## amorphous InGaZnO4 (cooled at 270 K/ps), Ga atom (bonded to 4 O; to 5 O without the defect; 3.42 Å from the defect) at an O vacancy holding two H (charge +2; as one H on metal and a hydroxyl; the missing O was bonded to 1 In, 1 Ga and 2 Zn; nearest metals Ga at 1.8 Å, In at 2.1 Å, Zn at 2.4 Å, Zn at 2.5 Å and In at 3.5 Å)
LAK on r2SCAN geometries results
remark: such values missed their lab check; a learned potential made the glass; the sign means little, as η is near 1
⁷¹Ga quadrupolar coupling constant C_Q: -21.4 MHz

## amorphous Ga2O3, Ga atom (bonded to 4 O at 1.85 to 1.89 Å) (the higher in coupling of 2 such), defect-free, quenched sample 1
HSE06 on r2SCAN geometries results
remark: such values missed their lab check; a learned potential made the glass; the sign means little, as η is near 1
⁷¹Ga quadrupolar coupling constant C_Q: 10.9 MHz